Simulation summary

compound & symmetry & system & method & remark & result \\
\hline
W(NtBu)2(NMe2)2 adsorbed on fluorinated wurtzite ZnO(10-10), with 11.9 F per nm² & - & non-dissociative adsorption, θ = 0.50 nm⁻² & r2SCAN+rVV10 & the surface is metastable, as it has a lower form; a bond of the surface opens & shortest W-F bond length between adsorbate and surface 2.25 angstrom; shortest N-Zn bond length between adsorbate and surface 1.93 angstrom; largest-magnitude change in W-N bond length on adsorption (signed) 0.125 angstrom; largest-magnitude change in C-N bond length on adsorption (signed) 0.044 angstrom \\
zircon-type hafnium(IV) silicate & - & Si$_{\mathrm{Hf}}$ center, spin state with total moment 2 μB for defect charge +2 and 1 μB for defect charge +1 & DD-r2SCAN + one-dimensional multiphonon theory with HSE06 coupling & the same atoms are lower as another defect; a real capture probably passes through an excited state; the carrier moves to other atoms on the way, and a lower barrier may exist; such values missed their lab check badly, and real capture can be far faster & hole trapping cross-section at room temperature, direct multiphonon mechanism, trap charge +1 before capture 4.5e-20 cm² \\
amorphous phase of In-Ga-Zn-O with 10:1:1 cation stoichiometry & - & O atom (bonded to 4 In; 3.58 Å from the defect) at an O vacancy with one H 3.3 Å away (charge -1; as H on metal; the missing O was bonded to 2 Ga and 1 Zn; the metals nearest to the vacant site are Ga at 1.6 Å, In at 2.0 Å, Ga at 2.2 Å, Zn at 3.3 Å and In at 3.7 Å) & LAK on r2SCAN geometries & such values missed their lab check; a learned potential made the glass; it may ionize in a larger cell; metals trap two of the electrons, and in HSE06 such forms are almost never as stable as charge +1; includes a lasting rearrangement of the glass & NQCC C_Q for ¹⁷O -1.83 MHz \\
4H-SiC & P63mc & Nb on Si's site, 4H polytype, charge -1, spin 1, on the quasi-cubic site of Si, about C3v symmetry, nucleus: Nb with 5 C at 2.08 to 2.78 Å, part of the defect and with the most spin & HSE & transition-metal guests' couplings missed their lab check; much of the isotropic part may be the PAW potential's error; the PAW potential put a test molecule's isotropic part far off; the orbital term is left out, and may be large & ⁹³Nb Fermi contact hyperfine coupling a$_{iso}$ -135 MHz \\
Ru(EtCp)2 adsorbed on bare anatase TiO2(101) & - & coverage 0.52 per nm², intact & RPBE-D3//r2SCAN+rVV10 & not checked against measurements; the gap nearly closes, so it's sensitive to the cell and method & adsorption energy (negative if bound) -1.03 eV \\
silicon (100) surface in the 2×1 reconstruction with one iodine atom at each end of every dimer & - & etch step (*Si)2(*SiI)SiI + MeOH(g) → (*Si)2(*SiI)Si(OCH3) + HI(g) (MeOH replacing I), computational cell spanning 1.18 nm² in the surface plane & r2SCAN+rVV10 & includes the strain of a crowded layer; its k-points omit Γ, so the gap may be too wide & highest occupied level of the slab relative to the vacuum level before reaction -5.53 eV; LUMO level of the slab before the etch step (E$_{vac}$ = 0) -4.13 eV \\
fluorite calcium difluoride & - & Y$_{\mathrm{Ca}}$-Na$_{\mathrm{Ca}}$ complex, charge 0, atom: F with 1 Y at 2.23 Å, 2 Ca at 2.36 to 2.37 Å and 1 Na at 2.52 Å, 2.2 Å from the defect & r2SCAN ΔSCF & such values missed their lab check, which had only other elements & F 1s core-level shift relative to the perfect crystal 0.20 eV; F 1s BE shift due to initial-state effects, relative to the perfect lattice 0.23 eV; final-state relaxation contribution to the F 1s BE shift from the perfect-lattice value -0.03 eV \\
fluorinated monoclinic HfO2(-111), with 18.3 F per nm² & - & C atom (bonded to H and 2 C; one of 4 alike) of intact adsorbed benzotriazole, coverage 0.76 per nm² & PBEsol ΔSCF on r2SCAN+rVV10 geometries & not checked against measurements; the surface is metastable, as it has a lower form; a bond of the surface opens & core-level C 1s binding-energy shift (relative to C bonded to H and 2 C in gaseous benzotriazole, a mean over 4 such atoms) 1.00 eV \\